Crystal & Symmetry & System & lab value & Method & Remark & Result \\
\hline
sapphire (Al2O3) & - & V_Al^{0}, 40 atoms per supercell & - & DFT-PBEsol & - & total spin moment ms of the cell 2.999 Bohr magnetons; maximum local spin moment 0.363 Bohr magnetons \\
AlB3N2P2 & Cm, #8 & 2D form, 2-layer stack & - & HSE06@PBE & doubtful & CBM depth below vacuum 3.4 eV \\
ordered FeGe0.5Si0.5 & P2_1, #4 & - & FeGe0.5Si0.5 (alloy, cubic FeSi type, P213): saturation moment per atom 0.1 μB (polycrystal, 5 K, spontaneous moment, SQUID magnetometry) & DFT-PBE & - & net spin moment 0.5 μB per atom \\
Au2Ti(0 0 1) surface & I4/mmm, #139 & 8.5 Å thick film & - & DFT-PBEsol & - & work function φ 5.2 eV \\
Mg2Cd2SeS3 & Cm & - & - & DFT-PBEsol & - & direction-averaged hole mass mh (harmonic mean) 0.579 m_0; G_VRH 16.48 GPa; VRH Young's modulus 45.07 GPa; maximum phonon frequency at Γ (simulation cell) 335.1 cm-1; mixing enthalpy with respect to P3m1 MgCdS2 and P3m1 MgCdSe2 9.901 meV atom⁻¹; Poisson's ratio (Voigt–Reuss–Hill average) 0.367 \\
WSSe & P-3m1 & sheet, 3 layers & - & r2SCAN+rVV10 & doubtful & VBM depth below vacuum 5.3 eV \\
hexagonal delafossite CuO2Sc(11-20) surface & - & 8.1 Å thick film & - & r2SCAN+D3(BJ) & - & E_surf 1.4 J/m² \\
TiNbO4 & I-4m2 & (100) surface, 5.9 Å film & - & DFT-PBEsol & - & density of states within about 0.2 eV of the Fermi energy 0.372 states/eV per atom; spin polarization near EF 28.95 %; maximum local spin moment 0.116 Bohr magnetons \\
ordered Sn0.5Ge1.5Pb & I-4m2, #119 & Ge_Sn^{0}, 30 atoms per supercell & - & DFT-PBEsol & - & mean radial shift ⟨Δr⟩ of the defect's first neighbours (negative if inward) -0.147 angstrom; maximum host-atom displacement Δr_max 0.148 angstrom \\
zinc blende SZn & - & - & static permittivity 8.3 (sphalerite, at 10^12 Hz) & DFT (LDA) & - & static relative permittivity 9 \\
InRbS2 & I-42d, #122 & - & - & HSE06@PBE & - & theoretical minimum direct band gap 2.848 eV \\
SnGeSe2 & Pmc21 & sheet, 2 layers & - & HSE06@PBE & doubtful & VBM depth below vacuum 5.0 eV \\
PdPt & P4/nmm & (100) surface, 4.1 Å film & - & DFT (LDA) & - & work function φ 5.4 eV \\
sulvanite Cu3NbS4 & P-43m, #215 & - & - & r2SCAN+rVV10 & - & theoretical widest gap in the density of states around EF 1.823 eV; theoretical electronic gap between occupied and empty levels 1.823 eV \\
ordered Mg0.75Zn0.25O & Pm-3m, #221 & - & - & optB88-vdW & doubtful: it includes the strain energy of another functional's geometry & mixing enthalpy with respect to Fm-3m ZnO and Fm-3m MgO -3.180 meV atom⁻¹ \\
beta-Li3O4P & Pmn2_1, #31 & N_O (site 2 of 3), sublattice concentration 1/16 & - & SevenNet-l3i5 (machine-learned potential) & - & substitution energy 5.5 eV \\
epsilon-H2Hf(1 0 0) surface & - & 3.5 Å thick film & - & optB88-vdW & - & work function φ 3.1 eV \\
C2TaV(11-20) surface & R-3m, #166 & 7.7 Å thick film & - & DFT-PBE & - & average nearest-neighbor distance ⟨dNN⟩ 2.060 angstrom; geometric slab thickness excluding atomic radii 6.200 angstrom; smallest interatomic separation 1.944 angstrom \\
AlN3Sc2(1 0 0) surface & C2/m, #12 & 4.6 Å thick film & - & DFT (LDA) & - & theoretical band gap Eg 0.0 eV \\
α-cristobalite O2Si(0 0 1) surface & P4_12_12, #92 & 8.8 Å thick film & - & DFT-PBEsol & - & average nearest-neighbor distance ⟨dNN⟩ 1.592 angstrom; geometric slab thickness excluding atomic radii 7.909 angstrom; smallest interatomic separation 1.524 angstrom \\
Bi2I2MnP2 & R-3m, #166 & - & - & DFT (LDA) & - & net spin moment 0.7 μB per atom \\
GeSiO4 & P-421m & neutral O vacancy (next to 2 Ge and 1 Si), 24-atom cell, from the pure elements & - & DFT-r2SCAN & doubtful: it includes the strain energy of another functional's geometry & defect formation energy 5.2 eV \\
1T-S2Ta & P-3m1, #164 & Sc_Ta, x_Sc = 11.1% & - & PBE+D3(BJ) & - & density of states within about 0.4 eV of the Fermi energy 0.408 states/eV per atom \\
B4MoNb & P6/mmm, #191 & V_Nb^{0}, 24-atom supercell, referenced to the pure elements & - & MACE-MPA-0 (machine-learned potential) & - & defect formation energy 3.0 eV \\